Computed values

Q: What does r2SCAN give for V6Mo5As [Immm, no. 71]?
A: The plasma frequency is 3.35 eV, the root-mean-square Fermi velocity is 3.18 ×10⁵ m/s, the ρ_0λ product is 15.5 ×10⁻¹⁶ Ω m², the smallest principal plasma frequency is 3.11 eV, the largest intraband plasma frequency is 3.66 eV and the ρ_0λ along the best axis is 12.8 ×10⁻¹⁶ Ω m².

Task: estimate the r2SCAN+rVV10 result for SnSbTe4 [C2/m, no. 12].
Answer: plasma frequency 5.60 eV, root-mean-square Fermi velocity 8.61 ×10⁵ m/s, ρ_0λ product 14.2 ×10⁻¹⁶ Ω m², smallest principal plasma frequency 2.51 eV, largest intraband plasma frequency 6.84 eV and ρ_0λ along the best axis 9.99 ×10⁻¹⁶ Ω m²

Task: estimate the r2SCAN result for TaVRuGa [F-43m, no. 216].
Answer: plasma frequency 1.33 eV, root-mean-square Fermi velocity 3.05 ×10⁵ m/s, ρ_0λ product 87.8 ×10⁻¹⁶ Ω m² and transport spin polarization 2 %

Q: What does r2SCAN give for SrNi12B6 [R-3m, no. 166]?
A: The plasma frequency is 3.18 eV, the root-mean-square Fermi velocity is 2.90 ×10⁵ m/s, the ρ_0λ product is 14.5 ×10⁻¹⁶ Ω m², the smallest principal plasma frequency is 3.18 eV, the largest intraband plasma frequency is 3.20 eV and the ρ_0λ along the best axis is 14.3 ×10⁻¹⁶ Ω m².

Q: What does r2SCAN give for BaSr4In2 [R-3m, no. 166]?
A: The plasma frequency is 0.77 eV, the root-mean-square Fermi velocity is 3.04 ×10⁵ m/s, the ρ_0λ product is 301 ×10⁻¹⁶ Ω m², the smallest principal plasma frequency is 0.40 eV, the largest intraband plasma frequency is 0.90 eV and the ρ_0λ along the best axis is 237 ×10⁻¹⁶ Ω m².

Task: estimate the r2SCAN+rVV10 result for YAuBi2 [P4/nmm].
Answer: plasma frequency 4.66 eV, root-mean-square Fermi velocity 8.34 ×10⁵ m/s, ρ_0λ product 21.1 ×10⁻¹⁶ Ω m², smallest principal plasma frequency 3.59 eV, largest intraband plasma frequency 5.11 eV and ρ_0λ along the best axis 18.5 ×10⁻¹⁶ Ω m²

Q: What does r2SCAN give for Cu2Zn4Al [Cmmm, no. 65]?
A: The plasma frequency is 6.56 eV, the root-mean-square Fermi velocity is 10.6 ×10⁵ m/s, the ρ_0λ product is 13.1 ×10⁻¹⁶ Ω m², the smallest principal plasma frequency is 6.07 eV, the largest intraband plasma frequency is 7.24 eV and the ρ_0λ along the best axis is 11.8 ×10⁻¹⁶ Ω m².

Task: estimate the r2SCAN result for ScPtSi2 [Cmcm, no. 63].
Answer: plasma frequency 4.26 eV, root-mean-square Fermi velocity 5.67 ×10⁵ m/s, ρ_0λ product 16.6 ×10⁻¹⁶ Ω m², smallest principal plasma frequency 2.80 eV, largest intraband plasma frequency 5.10 eV and ρ_0λ along the best axis 11.5 ×10⁻¹⁶ Ω m²

Task: estimate the r2SCAN result for MgPtGe2 [Cmcm].
Answer: plasma frequency 4.58 eV, root-mean-square Fermi velocity 7.28 ×10⁵ m/s, ρ_0λ product 18.0 ×10⁻¹⁶ Ω m², smallest principal plasma frequency 4.25 eV, largest intraband plasma frequency 4.86 eV and ρ_0λ along the best axis 16.5 ×10⁻¹⁶ Ω m²

Q: What does r2SCAN give for 6H-CaAlSi [P63/mmc]?
A: The plasma frequency is 3.57 eV, the root-mean-square Fermi velocity is 5.78 ×10⁵ m/s, the ρ_0λ product is 23.3 ×10⁻¹⁶ Ω m², the smallest principal plasma frequency is 2.10 eV, the largest intraband plasma frequency is 4.11 eV and the ρ_0λ along the best axis is 17.9 ×10⁻¹⁶ Ω m².

Q: What does r2SCAN+rVV10 give for La6CBi2N [Fm-3m]?
A: The plasma frequency is 4.35 eV, the root-mean-square Fermi velocity is 4.98 ×10⁵ m/s and the ρ_0λ product is 14.0 ×10⁻¹⁶ Ω m².

Q: What does r2SCAN give for CaAu7Zn5 [Imm2, no. 44]?
A: The plasma frequency is 5.67 eV, the root-mean-square Fermi velocity is 8.53 ×10⁵ m/s, the ρ_0λ product is 13.6 ×10⁻¹⁶ Ω m², the smallest principal plasma frequency is 5.40 eV, the largest intraband plasma frequency is 5.84 eV and the ρ_0λ along the best axis is 13.0 ×10⁻¹⁶ Ω m².

Q: What does r2SCAN give for Y5Ir2Pd [I4/mcm]?
A: The plasma frequency is 2.04 eV, the root-mean-square Fermi velocity is 2.03 ×10⁵ m/s, the ρ_0λ product is 26.7 ×10⁻¹⁶ Ω m², the smallest principal plasma frequency is 1.88 eV, the largest intraband plasma frequency is 2.11 eV and the ρ_0λ along the best axis is 25.0 ×10⁻¹⁶ Ω m².

Task: estimate the r2SCAN+rVV10 result for CeTh3Bi4 [Cmmm, no. 65].
Answer: plasma frequency 3.60 eV, root-mean-square Fermi velocity 4.93 ×10⁵ m/s, ρ_0λ product 19.7 ×10⁻¹⁶ Ω m², smallest principal plasma frequency 3.56 eV, largest intraband plasma frequency 3.64 eV and ρ_0λ along the best axis 19.4 ×10⁻¹⁶ Ω m²

Task: estimate the r2SCAN result for BaCa2Ge4 [Immm, no. 71].
Answer: plasma frequency 3.57 eV, root-mean-square Fermi velocity 5.84 ×10⁵ m/s, ρ_0λ product 23.8 ×10⁻¹⁶ Ω m², smallest principal plasma frequency 2.39 eV, largest intraband plasma frequency 5.07 eV and ρ_0λ along the best axis 12.7 ×10⁻¹⁶ Ω m²

Q: What does r2SCAN give for Mg2IrPd [Fm-3m, no. 225]?
A: The plasma frequency is 6.55 eV, the root-mean-square Fermi velocity is 8.40 ×10⁵ m/s and the ρ_0λ product is 10.4 ×10⁻¹⁶ Ω m².

Q: What does r2SCAN+rVV10 give for Tl3YSn2Se6 [C2/m]?
A: The plasma frequency is 2.04 eV, the root-mean-square Fermi velocity is 2.97 ×10⁵ m/s, the ρ_0λ product is 37.7 ×10⁻¹⁶ Ω m², the smallest principal plasma frequency is 1.67 eV, the largest intraband plasma frequency is 2.47 eV and the ρ_0λ along the best axis is 25.5 ×10⁻¹⁶ Ω m².

Task: estimate the r2SCAN result for LaIr2Si2 [I4/mmm].
Answer: plasma frequency 4.10 eV, root-mean-square Fermi velocity 6.20 ×10⁵ m/s, ρ_0λ product 18.8 ×10⁻¹⁶ Ω m², smallest principal plasma frequency 3.32 eV, largest intraband plasma frequency 5.32 eV and ρ_0λ along the best axis 11.6 ×10⁻¹⁶ Ω m²

Task: estimate the r2SCAN result for Mg2TiAl5 [I4/mmm].
Answer: plasma frequency 4.54 eV, root-mean-square Fermi velocity 6.00 ×10⁵ m/s, ρ_0λ product 15.3 ×10⁻¹⁶ Ω m², smallest principal plasma frequency 4.16 eV, largest intraband plasma frequency 4.72 eV and ρ_0λ along the best axis 14.6 ×10⁻¹⁶ Ω m²

Task: estimate the r2SCAN+rVV10 result for Sc4SnBiTe2 [P2/m].
Answer: plasma frequency 3.38 eV, root-mean-square Fermi velocity 6.04 ×10⁵ m/s, ρ_0λ product 26.2 ×10⁻¹⁶ Ω m², smallest principal plasma frequency 3.35 eV, largest intraband plasma frequency 3.43 eV and ρ_0λ along the best axis 25.6 ×10⁻¹⁶ Ω m²

Task: estimate the r2SCAN+rVV10 result for MgXe2 [P4/nmm].
Answer: plasma frequency 2.05 eV, root-mean-square Fermi velocity 6.45 ×10⁵ m/s, ρ_0λ product 82.2 ×10⁻¹⁶ Ω m², smallest principal plasma frequency 0.02 eV, largest intraband plasma frequency 2.51 eV and ρ_0λ along the best axis 54.8 ×10⁻¹⁶ Ω m²

Q: What does r2SCAN give for MgPd4Sn5 [C2/m, no. 12]?
A: The plasma frequency is 4.63 eV, the root-mean-square Fermi velocity is 6.96 ×10⁵ m/s, the ρ_0λ product is 17.0 ×10⁻¹⁶ Ω m², the smallest principal plasma frequency is 4.44 eV, the largest intraband plasma frequency is 4.76 eV and the ρ_0λ along the best axis is 15.9 ×10⁻¹⁶ Ω m².

Q: What does r2SCAN give for ZrNi5P2 [Immm]?
A: The plasma frequency is 3.18 eV, the root-mean-square Fermi velocity is 2.52 ×10⁵ m/s, the ρ_0λ product is 13.4 ×10⁻¹⁶ Ω m², the smallest principal plasma frequency is 2.95 eV, the largest intraband plasma frequency is 3.32 eV and the ρ_0λ along the best axis is 12.5 ×10⁻¹⁶ Ω m².

Q: What does r2SCAN give for Ta4NiGe [I422, no. 97]?
A: The plasma frequency is 2.02 eV, the root-mean-square Fermi velocity is 2.33 ×10⁵ m/s, the ρ_0λ product is 31.2 ×10⁻¹⁶ Ω m², the smallest principal plasma frequency is 1.83 eV, the largest intraband plasma frequency is 2.36 eV and the ρ_0λ along the best axis is 22.6 ×10⁻¹⁶ Ω m².

Q: What does r2SCAN give for VWRu [P4/nmm, no. 129]?
A: The plasma frequency is 4.57 eV, the root-mean-square Fermi velocity is 4.43 ×10⁵ m/s, the ρ_0λ product is 11.5 ×10⁻¹⁶ Ω m², the smallest principal plasma frequency is 4.09 eV, the largest intraband plasma frequency is 4.79 eV and the ρ_0λ along the best axis is 10.2 ×10⁻¹⁶ Ω m².

Q: What does r2SCAN give for Sr2Ag3Ga [Pmm2, no. 25]?
A: The plasma frequency is 4.20 eV, the root-mean-square Fermi velocity is 4.95 ×10⁵ m/s, the ρ_0λ product is 16.1 ×10⁻¹⁶ Ω m², the smallest principal plasma frequency is 3.93 eV, the largest intraband plasma frequency is 4.66 eV and the ρ_0λ along the best axis is 14.0 ×10⁻¹⁶ Ω m².

Task: estimate the r2SCAN result for gersdorffite-P213 (nickel arsenide sulfide).
Answer: plasma frequency 2.96 eV, root-mean-square Fermi velocity 3.19 ×10⁵ m/s, ρ_0λ product 19.7 ×10⁻¹⁶ Ω m² and transport spin polarization -12 %

Q: What does r2SCAN+rVV10 give for Au4InBi2Sb [I4/mmm, no. 139]?
A: The plasma frequency is 8.10 eV, the root-mean-square Fermi velocity is 11.6 ×10⁵ m/s, the ρ_0λ product is 9.28 ×10⁻¹⁶ Ω m², the smallest principal plasma frequency is 7.94 eV, the largest intraband plasma frequency is 8.18 eV and the ρ_0λ along the best axis is 9.13 ×10⁻¹⁶ Ω m².

Task: estimate the r2SCAN result for CuAu3Zn4 [R-3m, no. 166].
Answer: plasma frequency 8.88 eV, root-mean-square Fermi velocity 14.0 ×10⁵ m/s, ρ_0λ product 8.92 ×10⁻¹⁶ Ω m², smallest principal plasma frequency 8.50 eV, largest intraband plasma frequency 9.07 eV and ρ_0λ along the best axis 8.54 ×10⁻¹⁶ Ω m²

Q: What does r2SCAN give for SrAgSn [Imm2, no. 44]?
A: The plasma frequency is 2.79 eV, the root-mean-square Fermi velocity is 4.94 ×10⁵ m/s, the ρ_0λ product is 36.1 ×10⁻¹⁶ Ω m², the smallest principal plasma frequency is 2.44 eV, the largest intraband plasma frequency is 3.26 eV and the ρ_0λ along the best axis is 22.3 ×10⁻¹⁶ Ω m².

Q: What does r2SCAN give for SrRhAs2 [Imm2, no. 44]?
A: The plasma frequency is 3.07 eV, the root-mean-square Fermi velocity is 3.96 ×10⁵ m/s, the ρ_0λ product is 22.8 ×10⁻¹⁶ Ω m², the smallest principal plasma frequency is 1.34 eV, the largest intraband plasma frequency is 3.73 eV and the ρ_0λ along the best axis is 16.1 ×10⁻¹⁶ Ω m².

Q: What does r2SCAN give for BaCr2S3 [Cmcm, no. 63]?
A: The plasma frequency is 0.64 eV, the root-mean-square Fermi velocity is 1.38 ×10⁵ m/s, the ρ_0λ product is 186 ×10⁻¹⁶ Ω m², the smallest principal plasma frequency is 0.49 eV, the largest intraband plasma frequency is 0.82 eV and the ρ_0λ along the best axis is 114 ×10⁻¹⁶ Ω m².